Computed values

Formula & Space group & System & Method & Remark & Result \\
\hline
gas-phase ion-pair formation e⁻ + Co(tBu-dad)2 → Co(tBu-dad)⁺ + tBu-dad⁻ + e⁻ & - & tBu-dad: 1,4-di-tert-butyl-1,4-diazabutadiene & B2GP-PLYP-D3(BJ)//ωB97X-D3(BJ) & not checked against measurements & thermochemical threshold energy at 0 K 8.10 eV \\
MgO & Fm-3m & Pt on Mg's site, charge +1, spin 1/2, about D4h symmetry, nucleus: Mg with 6 O at 2.07 to 2.15 Å, 3.01 Å from the atom with the most spin, mean of 8 alike & PBEsol on HSE06 geometries & - & quadrupole coupling eQVzz/h of ²⁵Mg 2.13 MHz; net spin on the atom (in its Voronoi cell) -0.001 electrons \\